DFT results

HfO$_2$($\bar{1}$11) (monoclinic, hydroxylated, 2.3 terminal OH nm⁻² + 2.3 bridging OH nm⁻²), C atom (in C6H18N3Zr; bonded to 3 H and N; one of 6 alike) of reacted Zr(NMe2)4 (split into C6H18N3Zr (on Hf and O) and C2H7N (with H from the slab, with no bond to the surface)), at a coverage of 0.76/nm²
functional: r²SCAN+rVV10
remark: other products may be lower
shortest C-H bond distance: 1.09 Å
longest C–H bond length: 1.10 Å
d(C–N): 1.44 Å
Δz above the uppermost heavy atom of the adsorbate-free surface: 4.1 Å

gas-phase reaction Pt(C5Me5)Me3 → PtMe3 + C5Me5
functional: ωB97M(2)//PBE0-D3(BJ)
remark: not checked against measurements; far from the other functionals
DH_298 (bond dissociation enthalpy): 356.0 kJ/mol